Task: estimate the DFT (PBE) result for ordered PbS0.5Se0.5 [No. 227] (remark: doubtful: the gap is so narrow that the bands may be inverted).
Answer: CBM effective mass 0.11 mₑ

Q: What does DFT (r2SCAN) give for ordered Zr0.5Ti0.5O2 [No. 115] (at 20 GPa) (remark: doubtful)?
A: The CBM effective mass is 1.04 mₑ.

Task: estimate the GLLB-SC result for ordered GaP0.4As0.4Sb0.2 [No. 8].
Answer: CBM effective mass 0.07 mₑ

Q: What does DFT (PBE) give for Al3As2Sb [No. 44]?
A: The CBM effective mass is 0.34 mₑ.